Computed values

the transition state of the gas-phase ligand exchange Al(CH3)2Cl + GeH4 → AlH(CH3)Cl + GeH3CH3, singlet path / ωB97X-D3(BJ) / Ge-C distance (forming bond) 2.37 Å / Ge-C Mayer bond order (forming bond) 0.45